First-principles data

orthorhombic C14H18N3OP in Cmc21 by hybrid DFT (HSE06) → calculated energy band gap 4.29 eV
Rh2ZrIn in I4/mmm by DFT (r2SCAN) → spectral reflectance R(λ) at 450 nm 48 %, spectral reflectance R(λ) at 550 nm 48 %, spectral reflectance R(λ) at 633 nm 47 %, spectral reflectance R(λ) at 650 nm 47 %
NbVO4 in P21/c by hybrid DFT (HSE06) → maximum absolute local magnetic moment on V (atomic-sphere integration) 1.51 Bohr magnetons
monoclinic CaSc2Se4Y in P2/m by DFT (r2SCAN) → shortest Sc–Se distance 2.76 Å, shortest Y–Se distance 2.87 Å, shortest Ca–Se distance 2.88 Å
rhombohedral CsCu3Na2P2 in R-3m by r2SCAN shifted to the HSE06 gap → calculated energy difference ΔE (absorption onset minus band gap) 0.01 eV, photon energy hν at the 10 per micron onset of direct absorption 2.00 eV, photovoltaic efficiency limit of a 0.5 μm film from direct optical transitions 32.7 %
orthorhombic AlCrO4 in Cmmm by r2SCAN+U → L* (CIELAB colour) 49, CIELAB a* (+ red, − green) 27, CIELAB yellow-blue coordinate b* -4, metric chroma C*ab 27
monoclinic CrPS3Se in C2/m by r2SCAN+rVV10 → band gap pressure coefficient -32.1 meV/GPa, calculated band gap volume deformation potential 0.84 eV, calculated volume deformation potential of the minimum direct band gap 0.84 eV, d ln μ/d ln V of the magnetic moment μ 0.17, bulk modulus under hydrostatic loading 26.2 GPa
tetragonal Nb2TaZn in P4/mmm by DFT (r2SCAN) → partial DOS of Ta 5d states at EF per eV and Ta atom 0.64, partial DOS of Nb 4d states at EF per eV and Nb atom 1.01, partial DOS of Zn 3d states at EF per eV and Zn atom 0.020
NbNiCu in P-6m2 by DFT (r2SCAN) → E_form -0.10 eV/atom
triclinic Br4Hg2InTl in P1 by hybrid DFT (HSE06) → calculated energy band gap 2.18 eV
tetragonal F5H4K in I41/a by DFT (r2SCAN) → average electron effective mass 0.64 m₀
C2H14CuF8N2O4V2 in P-1 by r2SCAN+U+rVV10 → B/G ratio 2.54, compressional wave velocity 4.87 km s⁻¹, shear sound velocity 2.48 km s⁻¹, average elastic wave velocity vm 2.78 km s⁻¹, ΘD 402 K, minimum phonon thermal conductivity 1.3 W m⁻¹ K⁻¹
C16H22CdN4O8 in P-1 by r2SCAN+rVV10 → band gap pressure coefficient 29.8 meV/GPa, calculated band gap volume deformation potential -0.69 eV, calculated volume deformation potential of the minimum direct band gap -1.13 eV, bulk modulus under hydrostatic loading 23.1 GPa
ZnP2O6 in Cc by DFT (r2SCAN) → electron occupation of the 3d subshell per zinc atom 9.9, Zn 3d-band center vs. VBM (occupied states) -3.20 eV, electron occupation of the 3p subshell per phosphorus atom 1.1, P 3p-band center vs. VBM (occupied states) -5.65 eV, electron occupation of the 2p subshell per oxygen atom 5.1, O 2p-band center vs. VBM (occupied states) -2.93 eV
hexagonal Al3IrNiPtZr3 in P-6 by DFT (r2SCAN) → L* (CIELAB colour) 80, CIELAB a* (+ red, − green) -4, CIELAB yellow-blue coordinate b* 4, metric chroma C*ab 6
La2Mg12Ag7 in P-6 by DFT (r2SCAN) → shortest Mg–Ag distance 2.71 Å, shortest La–Ag distance 3.35 Å
AuZn6Ga12 in R-3 by DFT (r2SCAN) → E_form 0.03 eV/atom
tetragonal InMgRh4Zn2 in P4/mmm by DFT (r2SCAN) → real part of the relative permittivity at 633 nm -1.3, ε2 at 633 nm 15
orthorhombic pentacopper silicide (Cu5Si) in Amm2 by DFT (r2SCAN) → ⟨q_Bader⟩(Cu) -0.01 e, ⟨q_Bader⟩(Si) 0.06 e
CaCu4As3 in P4/mmm by DFT (r2SCAN) → E_form -0.35 eV/atom
monoclinic BiCaNaO3 in C2/c by DFT (r2SCAN) → volume per atom 14.3 Å^3/atom
monoclinic sodium chromium pyrophosphate (NaCrP2O7) in P21/c by r2SCAN+U → conduction-band density-of-states effective mass 8.5 m₀, conduction band effective density of states Nc at room temperature 6.2e+20 cm⁻³, energy separation to the next conduction band of the same spin 0.00 eV, hole effective mass mp* 9.8 m₀, valence-band density-of-states effective mass 10 m₀, effective DOS Nv (T = 300 K) 8.4e+20 cm⁻³
Fe9Ti3O16 in P-1 by r2SCAN+U shifted to the HSE06 gap → index of refraction at 589 nm along a principal axis tilted 3° from a 2.53, refractive index approximately perpendicular to (001) at a wavelength of 589 nm 2.59, refractive index n for 589 nm light polarised nearly perpendicular to (010) 2.64
hexagonal CSbTiZr in P-6m2 by DFT (r2SCAN) → wavelength at the reflectance minimum 440 nm, reflectivity at the dip 40 %
tetragonal Al5HfIr in P4/mmm by DFT (r2SCAN) → shear modulus μ 76.5 GPa, Young's modulus E 192 GPa, Poisson's ratio ν 0.25, mass per unit volume 7.14 g cm⁻³, bulk modulus under hydrostatic loading 130 GPa, universal anisotropy 0.16
tetragonal NiPZr4 in P4/mcc by DFT (r2SCAN) → (ρλ)_max (worst transport axis) 20.2 ×10⁻¹⁶ Ω m²
tetragonal CHf2Sc2Sn2 in I4/mmm by DFT (r2SCAN) → ε2 at 3 eV excluding the intraband (Drude) term 13, ε2 at 5 eV excluding the intraband (Drude) term 10
monoclinic Co4Fe in C2/m by DFT (r2SCAN) → mean Bader atomic volume of iron 10.8 Å3, mean Bader atomic volume of cobalt 11.2 Å3
monoclinic LaMnO4 in P21/c by r2SCAN+U → effective DOS Nv (T = 300 K) 6.8e+19 cm⁻³, spacing between the uppermost valence band and the next one of like spin 0.00 eV, absolute VBM↑–VBM↓ separation 1.20 eV
monoclinic Ca2GaIn3Ir2 in Cm by DFT (r2SCAN) → electronic density of states N(EF) with SO coupling 0.50 per eV per atom
tetragonal In5PrRh in P4/mmm by DFT (r2SCAN) → spectral reflectance R(λ) at 450 nm 58 %, spectral reflectance R(λ) at 550 nm 61 %, spectral reflectance R(λ) at 633 nm 58 %, spectral reflectance R(λ) at 650 nm 58 %
rhombohedral BaCuIrZn in R3m by DFT (r2SCAN) → electron occupation of the 5p subshell per barium atom 6.0, occupied Ba 5p band center relative to the Fermi level -13.83 eV, electron occupation of the 5d subshell per iridium atom 8.7, occupied Ir 5d band center relative to the Fermi level -2.13 eV, electron occupation of the 3d subshell per copper atom 9.8, occupied Cu 3d band center relative to the Fermi level -3.03 eV